First-principles data

When interstitial O in hexagonal La2O3 [P-3m1] (charge -1, spin 1/2, about C2h symmetry, nucleus: La with 8 O at 2.35 to 2.85 Å, 2.65 Å from the atom with the most spin, mean of 4 alike) is calculated with PBEsol on HSE06 geometries (remark: this charge is never the stable one; the isotropic part lacks core polarization), the A_iso(¹³⁹La) is -14.1 MHz and the anisotropic ¹³⁹La hyperfine coupling constant b (A∥ = a + 2b) is 1.98 MHz.